With r2SCAN, we obtain for HfTi5C3 (space group No. 12) a 400–700 nm absorption cross section per volume of a sphere in water in the small-particle limit of 14 μm²/μm³ and a 700–1350 nm absorption cross section per volume of a sphere in water in the small-particle limit of 7.5 μm²/μm³. With r2SCAN, we obtain for Fe3Rh2 (space group P4/mmm) a 400–700 nm absorption cross section per volume of a sphere in water in the small-particle limit of 9.9 μm²/μm³ and a 700–1350 nm absorption cross section per volume of a sphere in water in the small-particle limit of 5.1 μm²/μm³. With r2SCAN, we obtain for Ba3Pd7Sn2 (space group No. 166) a 400–700 nm absorption cross section per volume of a sphere in water in the small-particle limit of 19 μm²/μm³ and a 700–1350 nm absorption cross section per volume of a sphere in water in the small-particle limit of 6.1 μm²/μm³. With r2SCAN, we obtain for CuAg5 (space group No. 8) a 400–700 nm absorption cross section per volume of a sphere in water in the small-particle limit of 36 μm²/μm³ and a 700–1350 nm absorption cross section per volume of a sphere in water in the small-particle limit of 0.69 μm²/μm³. Calculations on Nd2Pd3Ge5 (space group No. 72) with r2SCAN yield a 400–700 nm absorption cross section per volume of a sphere in water in the small-particle limit of 16 μm²/μm³ and a 700–1350 nm absorption cross section per volume of a sphere in water in the small-particle limit of 5.5 μm²/μm³. Calculations on NbPdBi (space group No. 139) with r2SCAN yield a 400–700 nm absorption cross section per volume of a sphere in water in the small-particle limit of 15 μm²/μm³ and a 700–1350 nm absorption cross section per volume of a sphere in water in the small-particle limit of 5.6 μm²/μm³. With r²SCAN+rVV10, we obtain for Y6Bi5Se (space group No. 12) a 400–700 nm absorption cross section per volume of a sphere in water in the small-particle limit of 11 μm²/μm³ and a 700–1350 nm absorption cross section per volume of a sphere in water in the small-particle limit of 3.8 μm²/μm³. With r2SCAN, we obtain for LaTaRu (space group No. 129) a 400–700 nm absorption cross section per volume of a sphere in water in the small-particle limit of 11 μm²/μm³ and a 700–1350 nm absorption cross section per volume of a sphere in water in the small-particle limit of 5.3 μm²/μm³. Calculations on KNaAsSe3 (space group No. 63) with r²SCAN+rVV10 yield a 400–700 nm absorption cross section per volume of a sphere in water in the small-particle limit of 7.5 μm²/μm³ and a 700–1350 nm absorption cross section per volume of a sphere in water in the small-particle limit of 13 μm²/μm³. Calculations on TbNiZn (space group No. 189) with r2SCAN yield a 400–700 nm absorption cross section per volume of a sphere in water in the small-particle limit of 16 μm²/μm³ and a 700–1350 nm absorption cross section per volume of a sphere in water in the small-particle limit of 5.3 μm²/μm³. Calculations on MgZrAs2 (space group No. 166) with r2SCAN yield a 400–700 nm absorption cross section per volume of a sphere in water in the small-particle limit of 14 μm²/μm³ and a 700–1350 nm absorption cross section per volume of a sphere in water in the small-particle limit of 3.2 μm²/μm³. Calculations on Fe15Si (space group No. 221) with r2SCAN yield a 400–700 nm absorption cross section per volume of a sphere in water in the small-particle limit of 15 μm²/μm³ and a 700–1350 nm absorption cross section per volume of a sphere in water in the small-particle limit of 5.6 μm²/μm³. With r2SCAN, we obtain for TaNbVRu (space group No. 99) a 400–700 nm absorption cross section per volume of a sphere in water in the small-particle limit of 10 μm²/μm³ and a 700–1350 nm absorption cross section per volume of a sphere in water in the small-particle limit of 3.9 μm²/μm³. With r2SCAN, we obtain for Sc2NiAu3 (space group No. 99) a 400–700 nm absorption cross section per volume of a sphere in water in the small-particle limit of 11 μm²/μm³ and a 700–1350 nm absorption cross section per volume of a sphere in water in the small-particle limit of 7.8 μm²/μm³. Calculations on HfPd12Al3 (space group P4/mmm) with r2SCAN yield a 400–700 nm absorption cross section per volume of a sphere in water in the small-particle limit of 12 μm²/μm³ and a 700–1350 nm absorption cross section per volume of a sphere in water in the small-particle limit of 4.9 μm²/μm³. Calculations on Ti2NbFe3 (space group No. 123) with r2SCAN yield a 400–700 nm absorption cross section per volume of a sphere in water in the small-particle limit of 11 μm²/μm³ and a 700–1350 nm absorption cross section per volume of a sphere in water in the small-particle limit of 5.4 μm²/μm³.